- monoclinic CoGe4Pt3 (space group No. 6): r2SCAN meta-GGA ωp 3.26 eV, root mean square (RMS) electron velocity on the Fermi surface 5.28 ×10⁵ m/s, bulk resistivity × electron mean free path 26.5 ×10⁻¹⁶ Ω m², plasma frequency along the direction where it is lowest 2.95 eV, largest principal plasma frequency 3.56 eV, figure of merit ρλ along the optimal transport axis 25.2 ×10⁻¹⁶ Ω m²